When Li3AlN2 in Ia-3 is calculated with r2SCAN + SOC, the valence-band spin-orbit splitting Δ$_{SO}$ is 0.016 eV, the valence-band spin splitting is 0.00 meV, the linear spin-splitting coefficient for holes is 0.00 eV Å, the spin-splitting energy ΔE (CB) is 0.00 meV and the coefficient α of the linear-in-k spin splitting in the conduction band is 0.00 eV Å.
When NaCuIn$_{2}$Se$_{4}$ in I-4 is calculated with r2SCAN + SOC, the valence-band spin-orbit splitting Δ$_{SO}$ is 0.12 eV, the valence-band spin splitting is 7 meV, the linear spin-splitting coefficient for holes is 0.16 eV Å, the spin-splitting energy ΔE (CB) is 0.00 meV and the coefficient α of the linear-in-k spin splitting in the conduction band is 0.09 eV Å.
We ran r2SCAN + SOC on ordered Ba$_{0.25}$Sr$_{0.75}$S in Cmmm and found that its valence-band spin-orbit splitting Δ$_{SO}$ is 0.12 eV, its valence-band spin splitting is 0.00 meV, its linear spin-splitting coefficient for holes is 0.00 eV Å, its spin-splitting energy ΔE (CB) is 0.00 meV and its coefficient α of the linear-in-k spin splitting in the conduction band is 0.00 eV Å.
We ran r2SCAN + SOC on AgCu$_{3}$Ta$_{4}$O$_{12}$ in Im-3 and found that its valence-band spin-orbit splitting Δ$_{SO}$ is 0.034 eV, its valence-band spin splitting is 0.00 meV, its linear spin-splitting coefficient for holes is 0.00 eV Å, its spin-splitting energy ΔE (CB) is 0.00 meV and its coefficient α of the linear-in-k spin splitting in the conduction band is 0.00 eV Å.
When Be$_{3}$P$_{2}$ in P4$_{2}$/nmc is calculated with r2SCAN + SOC, the valence-band spin-orbit splitting Δ$_{SO}$ is 0.061 eV, the valence-band spin splitting is 0.00 meV, the linear spin-splitting coefficient for holes is 0.00 eV Å, the spin-splitting energy ΔE (CB) is 0.00 meV and the coefficient α of the linear-in-k spin splitting in the conduction band is 0.00 eV Å.
We ran r2SCAN + SOC on Na$_{2}$CoH$_{5}$ in P4/mmm and found that its valence-band spin-orbit splitting Δ$_{SO}$ is 0.11 eV, its valence-band spin splitting is 0.00 meV, its linear spin-splitting coefficient for holes is 0.00 eV Å, its spin-splitting energy ΔE (CB) is 0.00 meV and its coefficient α of the linear-in-k spin splitting in the conduction band is 0.00 eV Å.
We ran r2SCAN + SOC on C$_{20}$H$_{44}$N$_{4}$NiO$_{4}$P$_{2}$S$_{4}$ in P-1 and found that its valence-band spin-orbit splitting Δ$_{SO}$ is 0.17 eV, its valence-band spin splitting is 0.00 meV, its linear spin-splitting coefficient for holes is 0.00 eV Å, its spin-splitting energy ΔE (CB) is 0.00 meV and its coefficient α of the linear-in-k spin splitting in the conduction band is 0.00 eV Å.
We ran r2SCAN + SOC on CdGeAsP in I212121 and found that its valence-band spin-orbit splitting Δ$_{SO}$ is 0.21 eV, its valence-band spin splitting is 7 meV, its linear spin-splitting coefficient for holes is 0.29 eV Å, its spin-splitting energy ΔE (CB) is 0.00 meV and its coefficient α of the linear-in-k spin splitting in the conduction band is 0.05 eV Å.
We ran r2SCAN + SOC on NaAsF$_{6}$ in Fm-3m and found that its valence-band spin-orbit splitting Δ$_{SO}$ is 0.034 eV, its valence-band spin splitting is 0.00 meV, its linear spin-splitting coefficient for holes is 0.00 eV Å, its spin-splitting energy ΔE (CB) is 0.00 meV and its coefficient α of the linear-in-k spin splitting in the conduction band is 0.00 eV Å.
When ordered Sn$_{0.25}$Ge$_{0.25}$Si$_{0.5}$ in I-42d is calculated with r2SCAN + SOC, the valence-band spin-orbit splitting Δ$_{SO}$ is 0.25 eV, the valence-band spin splitting is 0.00 meV, the linear spin-splitting coefficient for holes is 0.08 eV Å and the spin-splitting energy ΔE (CB) is 0.00 meV.
We ran r2SCAN + SOC on Y5ScN6 in C2/m and found that its valence-band spin-orbit splitting Δ$_{SO}$ is 0.052 eV, its valence-band spin splitting is 0.00 meV, its linear spin-splitting coefficient for holes is 0.00 eV Å, its spin-splitting energy ΔE (CB) is 0.00 meV and its coefficient α of the linear-in-k spin splitting in the conduction band is 0.00 eV Å.
When Ag4I3Br in I-42m is calculated with r2SCAN + SOC, the valence-band spin-orbit splitting Δ$_{SO}$ is 0.51 eV, the valence-band spin splitting is 0.00 meV, the linear spin-splitting coefficient for holes is 0.09 eV Å and the spin-splitting energy ΔE (CB) is 0.00 meV.